At the PBEsol level, orthorhombic Cu1 Hf1 Li1 Sn4 Ti1 [Pmm2, orthorhombic] shows a reflectance at 589 nm of 54.57 %, a refractive index at 589 nm of 3.554, an extinction coefficient at 589 nm of 3.249, a refractive index at 193 nm of 0.889 and an extinction coefficient at 193 nm of 2.545.